At the DFT (PBEsol) level, anatase TiO2 with beryllium replacing 1 of the titanium atoms and 1 beryllium interstitial in every 8 formula units (most stable arrangement identified, P1 cell fully relaxed at 0 GPa, ideal anatase axis convention with a ≤ b) (remark: the same calculation in r2SCAN+rVV10 missed its lab check; the cell is polar, so this may be a frozen ferroelectric's response) shows a soft TO mode frequency for E ∥ a of 143 cm-1, a soft-mode frequency (E ∥ b) of 222 cm-1, a frequency of the soft mode polarized along c of 257 cm-1, a soft-mode share of the a-axis lattice permittivity of 0.24, a ratio of the soft-mode dielectric strength to the ionic permittivity along b of 0.17 and a soft-mode fraction of the ionic dielectric tensor component ε_ion,cc of 0.13.

At the DFT (PBEsol) level, a rutile-based superlattice of TiO2 and SiO2 layered parallel to the (001) plane (1 and 1 cation planes in turn, stress-free, space group Cmmm, the ideal rutile cell's axes a ≤ b) (remark: the same calculation in r2SCAN+rVV10 missed its lab check; undoped rutile TiO2 comes out much too soft) shows a soft TO mode frequency for E ∥ a of 253 cm-1, a soft-mode frequency (E ∥ b) of 253 cm-1, a frequency of the soft mode polarized along c of 72 cm-1, a soft-mode share of the a-axis lattice permittivity of 0.57, a ratio of the soft-mode dielectric strength to the ionic permittivity along b of 0.57 and a soft-mode fraction of the ionic dielectric tensor component ε_ion,cc of 0.97.

At the r2SCAN+rVV10 level, N/F co-substituted anatase TiO2 with 1 N and 1 F on the O sublattice per 16 f.u. (energetically preferred among the configurations studied, free of stress, space group No. 25 (Pmm2), a ≤ b (ideal anatase host axes)) (remark: this method missed its lab check) shows a soft TO mode frequency for E ∥ a of 250 cm-1, a soft-mode frequency (E ∥ b) of 248 cm-1, a frequency of the soft mode polarized along c of 333 cm-1, a soft-mode share of the a-axis lattice permittivity of 0.59, a ratio of the soft-mode dielectric strength to the ionic permittivity along b of 0.48 and a soft-mode fraction of the ionic dielectric tensor component ε_ion,cc of 0.48.

At the DFT-LDA level, anatase-phase SnO2 (sp. gr. I41/amd, zero applied stress, in the ideal anatase basis with b ≥ a) (remark: the same calculation in r2SCAN+rVV10 missed its lab check) shows a soft TO mode frequency for E ∥ a of 247 cm-1, a soft-mode frequency (E ∥ b) of 247 cm-1, a frequency of the soft mode polarized along c of 443 cm-1, a soft-mode share of the a-axis lattice permittivity of 0.62, a ratio of the soft-mode dielectric strength to the ionic permittivity along b of 0.62 and a soft-mode fraction of the ionic dielectric tensor component ε_ion,cc of 1.

According to DFT-LDA, a rutile TiO2 supercell (8 formula units) with 1 Si substituting for Ti ((001)-oriented film under +2% biaxial strain, space group C2, axes of the ideal rutile cell with a ≤ b) (remark: the same calculation in r2SCAN+rVV10 missed its lab check; functionals disagree on how polar it is; the cell is polar, so this may be a frozen ferroelectric's response; r2SCAN+rVV10 missed a lab check of how strain shifts anatase's soft mode; undoped rutile TiO2 comes out much too soft) has a soft TO mode frequency for E ∥ a of 50 cm-1, a soft-mode frequency (E ∥ b) of 50 cm-1, a frequency of the soft mode polarized along c of 117 cm-1, a soft-mode share of the a-axis lattice permittivity of 0.15, a ratio of the soft-mode dielectric strength to the ionic permittivity along b of 0.15 and a soft-mode fraction of the ionic dielectric tensor component ε_ion,cc of 0.33.

At the r2SCAN+rVV10 level, Ga/Ta co-substituted anatase TiO2 with 2 Ga and 2 Ta on the Ti sublattice per 8 f.u. (lowest-energy config. found, stress = 0, SG C2/m, ideal anatase axes, a ≤ b) (remark: this method missed its lab check) shows a soft TO mode frequency for E ∥ a of 140 cm-1, a soft-mode frequency (E ∥ b) of 193 cm-1, a frequency of the soft mode polarized along c of 333 cm-1, a soft-mode share of the a-axis lattice permittivity of 0.15, a ratio of the soft-mode dielectric strength to the ionic permittivity along b of 0.12 and a soft-mode fraction of the ionic dielectric tensor component ε_ion,cc of 0.26.

At the DFT-LDA level, rutile-type TiO2 with 1 substitutional Ca on the Ti sublattice and 1 vacancy on the O sublattice per 16-formula-unit cell (lowest arrangement found, stress-free, space group Fmm2, the ideal rutile cell's axes a ≤ b) (remark: the same calculation in r2SCAN+rVV10 missed its lab check; the rutile cell can't hold a distortion that may lower it; the cell is polar, so this may be a frozen ferroelectric's response; undoped rutile TiO2 comes out much too soft) shows a soft TO mode frequency for E ∥ a of 88 cm-1, a soft-mode frequency (E ∥ b) of 88 cm-1, a frequency of the soft mode polarized along c of 51 cm-1, a soft-mode share of the a-axis lattice permittivity of 0.14, a ratio of the soft-mode dielectric strength to the ionic permittivity along b of 0.14 and a soft-mode fraction of the ionic dielectric tensor component ε_ion,cc of 0.67.

According to DFT-LDA, TiO2 in the rutile structure with Ti partially replaced by Ga and Sb (4 and 4, respectively, in 8 formula units) (lowest-energy configuration found, zero stress, space group P-421m, axes of the ideal rutile cell with a ≤ b) (remark: the same calculation in r2SCAN+rVV10 missed its lab check; undoped rutile TiO2 comes out much too soft) has a soft TO mode frequency for E ∥ a of 251 cm-1, a soft-mode frequency (E ∥ b) of 251 cm-1, a frequency of the soft mode polarized along c of 323 cm-1, a soft-mode share of the a-axis lattice permittivity of 0.64, a ratio of the soft-mode dielectric strength to the ionic permittivity along b of 0.64 and a soft-mode fraction of the ionic dielectric tensor component ε_ion,cc of 0.15.

At the DFT (PBEsol) level, NdInO3 crystallized in a perovskite lattice (space group 62 (Pnma), zero applied stress, pseudo-cubic basis with c ≥ b ≥ a) (remark: the same calculation in r2SCAN+rVV10 missed its lab check) shows a soft TO mode frequency for E ∥ a of 106 cm-1, a soft-mode frequency (E ∥ b) of 143 cm-1, a frequency of the soft mode polarized along c of 143 cm-1, a soft-mode share of the a-axis lattice permittivity of 0.33, a ratio of the soft-mode dielectric strength to the ionic permittivity along b of 0.19 and a soft-mode fraction of the ionic dielectric tensor component ε_ion,cc of 0.19.

According to DFT-LDA, In-substituted rutile TiO2 with interstitial lithium (8-f.u. supercell, 1 In_Ti, 1 Li_i) (lowest-energy configuration found, relaxed to zero stress, space group P1, parent rutile axes with a ≤ b) (remark: the same calculation in r2SCAN+rVV10 missed its lab check; functionals disagree on how polar it is; the cell is polar, so this may be a frozen ferroelectric's response; undoped rutile TiO2 comes out much too soft) has a soft TO mode frequency for E ∥ a of 57 cm-1, a soft-mode frequency (E ∥ b) of 47 cm-1, a frequency of the soft mode polarized along c of 47 cm-1, a soft-mode share of the a-axis lattice permittivity of 0.37, a ratio of the soft-mode dielectric strength to the ionic permittivity along b of 0.63 and a soft-mode fraction of the ionic dielectric tensor component ε_ion,cc of 0.22.

At the DFT-LDA level, a rutile-based superlattice of TiO2 and SnO2 layered parallel to the (001) plane (layers alternately 3 and 3 cation planes thick, stress-free, space group Amm2, a ≤ b in the ideal rutile setting) (remark: the same calculation in r2SCAN+rVV10 missed its lab check; the cell is polar, so this may be a frozen ferroelectric's response; undoped rutile TiO2 comes out much too soft) shows a soft TO mode frequency for E ∥ a of 72 cm-1, a soft-mode frequency (E ∥ b) of 72 cm-1, a frequency of the soft mode polarized along c of 365 cm-1, a soft-mode share of the a-axis lattice permittivity of 0.33, a ratio of the soft-mode dielectric strength to the ionic permittivity along b of 0.33 and a soft-mode fraction of the ionic dielectric tensor component ε_ion,cc of 0.81.

According to r2SCAN+rVV10, rutile TiO2 with 1 Al for Ti and 1 interstitial H in 8 formula units (lowest arrangement found, (001) film at -2% biaxial strain, space group P1, the ideal rutile cell's axes a ≤ b) (remark: this method missed its lab check; r2SCAN+rVV10 missed a lab check of how strain shifts anatase's soft mode; undoped rutile TiO2 comes out much too soft) has a soft TO mode frequency for E ∥ a of 55 cm-1, a soft-mode frequency (E ∥ b) of 55 cm-1, a frequency of the soft mode polarized along c of 110 cm-1, a soft-mode share of the a-axis lattice permittivity of 0.23, a ratio of the soft-mode dielectric strength to the ionic permittivity along b of 0.26 and a soft-mode fraction of the ionic dielectric tensor component ε_ion,cc of 0.14.

At the r2SCAN+rVV10 level, anatase TiO2 with 1 La for Ti and 1 interstitial H in 8 formula units (lowest arrangement found, stress-free, space group P1, the ideal anatase cell's axes a ≤ b) (remark: this method missed its lab check; the cell is polar, so this may be a frozen ferroelectric's response) shows a soft TO mode frequency for E ∥ a of 100 cm-1, a soft-mode frequency (E ∥ b) of 268 cm-1, a frequency of the soft mode polarized along c of 254 cm-1, a soft-mode share of the a-axis lattice permittivity of 0.40, a ratio of the soft-mode dielectric strength to the ionic permittivity along b of 0.31 and a soft-mode fraction of the ionic dielectric tensor component ε_ion,cc of 0.21.

At the DFT-LDA level, a rutile TiO2 supercell (8 formula units) with 1 Hf substituting for Ti (coherent epitaxial (101) film on RuO2 substrate, space group P-1, parent rutile axes) (remark: the same calculation in r2SCAN+rVV10 missed its lab check; for one orientation of the dopants; r2SCAN+rVV10 missed a lab check of how strain shifts anatase's soft mode; undoped rutile TiO2 comes out much too soft) shows a soft TO mode frequency for E ∥ a of 38 cm-1, a soft-mode frequency (E ∥ b) of 38 cm-1, a frequency of the soft mode polarized along c of 38 cm-1, a soft-mode share of the a-axis lattice permittivity of 0.63, a ratio of the soft-mode dielectric strength to the ionic permittivity along b of 0.53 and a soft-mode fraction of the ionic dielectric tensor component ε_ion,cc of 0.26.

At the DFT-LDA level, anatase TiO2 with 1 Ga for Ti and 1 interstitial H in 16 formula units (lowest arrangement found, stress-free, space group P1, the ideal anatase cell's axes a ≤ b) (remark: the same calculation in r2SCAN+rVV10 missed its lab check) shows a soft TO mode frequency for E ∥ a of 251 cm-1, a soft-mode frequency (E ∥ b) of 245 cm-1, a frequency of the soft mode polarized along c of 341 cm-1, a soft-mode share of the a-axis lattice permittivity of 0.52, a ratio of the soft-mode dielectric strength to the ionic permittivity along b of 0.49 and a soft-mode fraction of the ionic dielectric tensor component ε_ion,cc of 0.43.

At the r2SCAN+rVV10 level, perovskite-type CaTiO3 in which tin replaces 3 of the titanium atoms in 8 formula units (single SQS, zero stress, space group P1, pseudocubic axes with a ≤ b ≤ c) (remark: this method missed its lab check; the cell is polar, so this may be a frozen ferroelectric's response) shows a soft TO mode frequency for E ∥ a of 74 cm-1, a soft-mode frequency (E ∥ b) of 74 cm-1, a frequency of the soft mode polarized along c of 231 cm-1, a soft-mode share of the a-axis lattice permittivity of 0.11, a ratio of the soft-mode dielectric strength to the ionic permittivity along b of 0.69 and a soft-mode fraction of the ionic dielectric tensor component ε_ion,cc of 0.14.

According to DFT-LDA, a rock-salt MgO supercell with 2 of its 16 Mg atoms replaced by Be (lowest arrangement found, stress-free, space group Cc, pseudocubic axes a ≤ b ≤ c) (remark: the same calculation in r2SCAN+rVV10 missed its lab check) has a soft TO mode frequency for E ∥ a of 400 cm-1, a soft-mode frequency (E ∥ b) of 420 cm-1, a frequency of the soft mode polarized along c of 362 cm-1, a soft-mode share of the a-axis lattice permittivity of 0.32, a ratio of the soft-mode dielectric strength to the ionic permittivity along b of 0.29 and a soft-mode fraction of the ionic dielectric tensor component ε_ion,cc of 0.10.

At the DFT (PBEsol) level, SrTiO3 perovskite with 1 Mg on Ti sites and 1 oxygen vacancy per 4 f.u. (lowest in energy of the configurations tested, no applied stress, space group Pm, referred to pseudocubic axes a ≤ b ≤ c) (remark: the same calculation in r2SCAN+rVV10 missed its lab check; the cell is polar, so this may be a frozen ferroelectric's response; omits the quantum motion that keeps real SrTiO3 non-polar) shows a soft TO mode frequency for E ∥ a of 117 cm-1, a soft-mode frequency (E ∥ b) of 37 cm-1, a frequency of the soft mode polarized along c of 37 cm-1, a soft-mode share of the a-axis lattice permittivity of 0.11, a ratio of the soft-mode dielectric strength to the ionic permittivity along b of 0.52 and a soft-mode fraction of the ionic dielectric tensor component ε_ion,cc of 0.70.

At the r2SCAN+rVV10 level, Ruddlesden-Popper Sr2TiO4 with 2 Ca for Sr in 4 formula units (lowest arrangement found, stress-free, space group Cm, the ideal Ruddlesden-Popper cell's axes a ≤ b) (remark: this method missed its lab check; its symmetry isn't settled) shows a soft TO mode frequency for E ∥ a of 140 cm-1, a soft-mode frequency (E ∥ b) of 27 cm-1, a frequency of the soft mode polarized along c of 233 cm-1, a soft-mode share of the a-axis lattice permittivity of 0.36, a ratio of the soft-mode dielectric strength to the ionic permittivity along b of 0.26 and a soft-mode fraction of the ionic dielectric tensor component ε_ion,cc of 0.12.

According to r2SCAN+rVV10, TiO2 in the rutile structure with Ti partially replaced by Pb and Ta (1 and 2, respectively, in 8 formula units) (stress-free Cm structure, most stable atomic arrangement found, ideal rutile cell setting (a ≤ b)) (remark: this method missed its lab check; the cell is polar, so this may be a frozen ferroelectric's response; undoped rutile TiO2 comes out much too soft) has a soft TO mode frequency for E ∥ a of 208 cm-1, a soft-mode frequency (E ∥ b) of 208 cm-1, a frequency of the soft mode polarized along c of 97 cm-1, a soft-mode share of the a-axis lattice permittivity of 0.33, a ratio of the soft-mode dielectric strength to the ionic permittivity along b of 0.33 and a soft-mode fraction of the ionic dielectric tensor component ε_ion,cc of 0.10.

According to DFT-LDA, BaSnO3 crystallized in a perovskite lattice (equilibrium I4/mcm lattice, pseudocubic axes a, b, c from shortest to longest) (remark: the same calculation in r2SCAN+rVV10 missed its lab check; its symmetry isn't settled) has a soft TO mode frequency for E ∥ a of 130 cm-1, a soft-mode frequency (E ∥ b) of 130 cm-1, a frequency of the soft mode polarized along c of 131 cm-1, a soft-mode share of the a-axis lattice permittivity of 0.37, a ratio of the soft-mode dielectric strength to the ionic permittivity along b of 0.37 and a soft-mode fraction of the ionic dielectric tensor component ε_ion,cc of 0.36.

At the DFT-LDA level, a perovskite cell of 4 SrTiO3 units with co-substitution of 1 Sr by La and 1 O by N (most stable configuration found, fully relaxed, P1 symmetry, pseudocubic a ≤ b ≤ c) (remark: the same calculation in r2SCAN+rVV10 missed its lab check; the cell is polar, so this may be a frozen ferroelectric's response; omits the quantum motion that keeps real SrTiO3 non-polar) shows a soft TO mode frequency for E ∥ a of 100 cm-1, a soft-mode frequency (E ∥ b) of 138 cm-1, a frequency of the soft mode polarized along c of 71 cm-1, a soft-mode share of the a-axis lattice permittivity of 0.14, a ratio of the soft-mode dielectric strength to the ionic permittivity along b of 0.42 and a soft-mode fraction of the ionic dielectric tensor component ε_ion,cc of 0.21.

At the DFT-LDA level, a coherent, periodic multilayer of rock-salt-type SrO and BaO with layers parallel to (001) (2/2 cation-layer repeat, stress σ = 0, SG P4/nmm, axes apc ≤ bpc) (remark: the same calculation in r2SCAN+rVV10 missed its lab check) shows a soft TO mode frequency for E ∥ a of 136 cm-1, a soft-mode frequency (E ∥ b) of 136 cm-1, a frequency of the soft mode polarized along c of 120 cm-1, a soft-mode share of the a-axis lattice permittivity of 0.80, a ratio of the soft-mode dielectric strength to the ionic permittivity along b of 0.80 and a soft-mode fraction of the ionic dielectric tensor component ε_ion,cc of 0.65.

At the DFT-LDA level, Ga-doped SrHfO3 perovskite with 1 Ga on Hf sites and 1 interstitial hydrogen per 8 f.u. (most stable configuration found, fully relaxed, P1 symmetry, pseudocubic a ≤ b ≤ c) (remark: the same calculation in r2SCAN+rVV10 missed its lab check) shows a soft TO mode frequency for E ∥ a of 242 cm-1, a soft-mode frequency (E ∥ b) of 224 cm-1, a frequency of the soft mode polarized along c of 189 cm-1, a soft-mode share of the a-axis lattice permittivity of 0.11, a ratio of the soft-mode dielectric strength to the ionic permittivity along b of 0.09 and a soft-mode fraction of the ionic dielectric tensor component ε_ion,cc of 0.10.

According to DFT-LDA, the Ruddlesden-Popper phase Sr2TiO4 ((001) epilayer, biaxial strain 0%, SG I4/mmm, ideal R-P axes, a ≤ b) (remark: the same calculation in r2SCAN+rVV10 missed its lab check; r2SCAN+rVV10 missed a lab check of how strain shifts anatase's soft mode) has a soft TO mode frequency for E ∥ a of 138 cm-1, a soft-mode frequency (E ∥ b) of 138 cm-1, a frequency of the soft mode polarized along c of 224 cm-1, a soft-mode share of the a-axis lattice permittivity of 0.72, a ratio of the soft-mode dielectric strength to the ionic permittivity along b of 0.72 and a soft-mode fraction of the ionic dielectric tensor component ε_ion,cc of 0.31.

According to r2SCAN+rVV10, anatase TiO2 with 1 Ba for Ti and 2 Ta for Ti in 8 formula units (lowest arrangement found, stress-free, space group P2, the ideal anatase cell's axes a ≤ b) (remark: this method missed its lab check) has a soft TO mode frequency for E ∥ a of 113 cm-1, a soft-mode frequency (E ∥ b) of 113 cm-1, a frequency of the soft mode polarized along c of 259 cm-1, a soft-mode share of the a-axis lattice permittivity of 0.14, a ratio of the soft-mode dielectric strength to the ionic permittivity along b of 0.14 and a soft-mode fraction of the ionic dielectric tensor component ε_ion,cc of 0.40.

According to DFT (PBEsol), Lu-substituted rutile TiO2 with interstitial hydrogen (8-f.u. supercell, 1 Lu_Ti, 1 H_i) (lowest-energy configuration found, relaxed to zero stress, space group P1, parent rutile axes with a ≤ b) (remark: the same calculation in r2SCAN+rVV10 missed its lab check; undoped rutile TiO2 comes out much too soft) has a soft TO mode frequency for E ∥ a of 165 cm-1, a soft-mode frequency (E ∥ b) of 165 cm-1, a frequency of the soft mode polarized along c of 97 cm-1, a soft-mode share of the a-axis lattice permittivity of 0.65, a ratio of the soft-mode dielectric strength to the ionic permittivity along b of 0.59 and a soft-mode fraction of the ionic dielectric tensor component ε_ion,cc of 0.22.

According to DFT-LDA, perovskite SrTiO3 with 2 Gd for Sr and 1 Sr vacancy in 4 formula units (lowest arrangement found, stress-free, space group Pm, pseudocubic axes a ≤ b ≤ c) (remark: the same calculation in r2SCAN+rVV10 missed its lab check; the cell is polar, so this may be a frozen ferroelectric's response; omits the quantum motion that keeps real SrTiO3 non-polar) has a soft TO mode frequency for E ∥ a of 158 cm-1, a soft-mode frequency (E ∥ b) of 265 cm-1, a frequency of the soft mode polarized along c of 137 cm-1, a soft-mode share of the a-axis lattice permittivity of 0.12, a ratio of the soft-mode dielectric strength to the ionic permittivity along b of 0.43 and a soft-mode fraction of the ionic dielectric tensor component ε_ion,cc of 0.24.

According to r2SCAN+rVV10, BaTiO3 crystallized in a perovskite lattice ((110)-oriented film under +2% biaxial strain, monoclinic Cm phase, pseudocubic axes with a ≤ b) (remark: this method missed its lab check; the cell is polar, so this may be a frozen ferroelectric's response; r2SCAN+rVV10 missed a lab check of how strain shifts anatase's soft mode) has a soft TO mode frequency for E ∥ a of 155 cm-1, a soft-mode frequency (E ∥ b) of 155 cm-1, a frequency of the soft mode polarized along c of 166 cm-1, a soft-mode share of the a-axis lattice permittivity of 0.11, a ratio of the soft-mode dielectric strength to the ionic permittivity along b of 0.11 and a soft-mode fraction of the ionic dielectric tensor component ε_ion,cc of 0.23.

At the DFT-LDA level, the Ruddlesden-Popper phase Sr3Hf2O7 ((001) film at 0% biaxial strain, space group Cmc21, the ideal Ruddlesden-Popper cell's axes a ≤ b) (remark: the same calculation in r2SCAN+rVV10 missed its lab check; r2SCAN+rVV10 missed a lab check of how strain shifts anatase's soft mode) shows a soft TO mode frequency for E ∥ a of 132 cm-1, a soft-mode frequency (E ∥ b) of 132 cm-1, a frequency of the soft mode polarized along c of 153 cm-1, a soft-mode share of the a-axis lattice permittivity of 0.14, a ratio of the soft-mode dielectric strength to the ionic permittivity along b of 0.14 and a soft-mode fraction of the ionic dielectric tensor component ε_ion,cc of 0.16.

At the DFT (PBEsol) level, a rock-salt MgO supercell with 4 of its 16 Mg atoms replaced by Be (lowest arrangement found, stress-free, space group Pmn21, pseudocubic axes a ≤ b ≤ c) (remark: the same calculation in r2SCAN+rVV10 missed its lab check) shows a soft TO mode frequency for E ∥ a of 340 cm-1, a soft-mode frequency (E ∥ b) of 340 cm-1, a frequency of the soft mode polarized along c of 319 cm-1, a soft-mode share of the a-axis lattice permittivity of 0.11, a ratio of the soft-mode dielectric strength to the ionic permittivity along b of 0.11 and a soft-mode fraction of the ionic dielectric tensor component ε_ion,cc of 0.16.

At the DFT (PBEsol) level, B-substituted rutile TiO2 with interstitial hydrogen (8-f.u. supercell, 1 B_Ti, 1 H_i) (lowest-energy configuration found, relaxed to zero stress, space group P1, parent rutile axes with a ≤ b) (remark: the same calculation in r2SCAN+rVV10 missed its lab check; the cell is polar, so this may be a frozen ferroelectric's response; undoped rutile TiO2 comes out much too soft) shows a soft TO mode frequency for E ∥ a of 82 cm-1, a soft-mode frequency (E ∥ b) of 82 cm-1, a frequency of the soft mode polarized along c of 143 cm-1, a soft-mode share of the a-axis lattice permittivity of 0.24, a ratio of the soft-mode dielectric strength to the ionic permittivity along b of 0.16 and a soft-mode fraction of the ionic dielectric tensor component ε_ion,cc of 0.22.